## monoclinic BiGaK<sub>2</sub>O<sub>4</sub> [P2/m]
DFT-PBEsol results
E<sub>form</sub>: -1.5 eV per atom

## rhombohedral Cr<sub>3</sub>MoNb<sub>2</sub> [R-3m]
hybrid DFT (HSE06) results
density of electronic states g(E) within roughly 0.4 eV on either side of the Fermi level: 0.674 states/eV per atom
isotropic shear modulus μ (Hill approximation): 49.56 GPa
Hill Young's modulus E<sub>H</sub>: 139.6 GPa
highest Γ-point phonon frequency of the simulation cell: 397.6 cm⁻¹
E<sub>mix</sub> (ref. NbCr<sub>2</sub> and NbMo<sub>2</sub>, both Fd-3m): 24.06 meV atom⁻¹
Poisson's ratio (Voigt–Reuss–Hill average): 0.408

## triclinic Be<sub>2</sub>CdS<sub>2</sub>Se<sub>2</sub>Te<sub>2</sub>Zn<sub>3</sub> [P1]
PET-MAD-S 1.6+D3(BJ) (machine-learned potential) results
bulk modulus: 63 GPa

## MgCu2SnSe4 [I-4]
hybrid DFT (HSE06) results
E<sub>form</sub>: -0.7 eV per atom

## tetragonal Ge<sub>2</sub>PtZr [P4/nmm], on the lattice of ZrCoGe2
hybrid DFT (HSE06) results
density of electronic states g(E) within roughly 0.2 eV on either side of the Fermi level: 0.322 states/eV per atom

## Zr3S5Te [P3m1], at 1.5 GPa
HSE06+D3(BJ) results
average volume per atom: 22 Å³/atom

## tetragonal PdSc<sub>2</sub>Zn [P4/mmm]
vdW-DF-cx results
calculated bandgap: 0.0 eV

## spinel titanium disulfide
PET-OMAD-S (machine-learned potential) results
isotropic shear modulus μ (Hill approximation): 28.50 GPa
Hill Young's modulus E<sub>H</sub>: 71.67 GPa
elastic stiffness coefficient c<sub>11</sub>: 76.19 GPa
elastic stiffness coefficient c<sub>12</sub>: 35.71 GPa
elastic stiffness coefficient c<sub>44</sub>: 35.85 GPa
Poisson's ratio (Voigt–Reuss–Hill average): 0.257